DFT results

Calculations on a (110)-oriented NbCoPb surface (space group F4̄3m, cubic) (6.3 Å thick film) with PBEsol yield an average nearest-neighbour interatomic distance of 2.506 Å, a distance between the top and bottom atomic planes of the slab of 4.804 Å and a smallest interatomic separation of 2.377 Å. Calculations on the (100) surface of YFeNiSi2 (space group I-4m2) (5.8 Å film) with PBEsol (remark: doubtful) yield an average nearest-neighbour interatomic distance of 2.369 Å, a distance between the top and bottom atomic planes of the slab of 4.093 Å and a smallest interatomic separation of 2.195 Å. Calculations on a (0001)-oriented α-quartz GeO₂ surface (5.7 Å thick film) with PBEsol yield an average nearest-neighbour interatomic distance of 1.721 Å, a distance between the top and bottom atomic planes of the slab of 4.816 Å and a smallest interatomic separation of 1.656 Å. Calculations on the (010) surface of LaYO3 (space group C2/m) (5.7 Å film) with PBEsol yield an average nearest-neighbour interatomic distance of 2.225 Å, a distance between the top and bottom atomic planes of the slab of 4.042 Å and a smallest interatomic separation of 2.080 Å.